## alpha-Al₂O₃, erbium incorporated on the aluminum sublattice
HSE06 hybrid DFT results
zero phonon line (electron capture at charge +1): 7.73 eV
relaxation energy (electron capture at charge +1): 1.57 eV
mean phonon energy (electron capture at charge +1): 81 meV
lower bound on the Huang Rhys factor (electron capture at charge +1): 19.4
classical barrier to nonradiative capture (electron capture at charge +1): 6.02 eV
emission peak if radiative (electron capture at charge +1): 6.16 eV